Simulation summary

[DFT (r2SCAN)] Hf2O (hafnium oxide) (Pnnm), Cl substitutional on O, 1 out of 8: density of states within about 0.4 eV of the Fermi energy = 0.321 states/eV per atom
[DFT-PBEsol] intermetallic MoIr2Rh4Ga (P4/mmm): density of states within about 0.4 eV of the Fermi energy = 0.687 states/eV per atom, shear modulus (VRH average) = 149.3 GPa, Hill-averaged Young's modulus = 383.3 GPa, elastic stiffness c11 = 532.9 GPa, elastic stiffness c12 = 130.6 GPa, elastic stiffness c13 = 212.9 GPa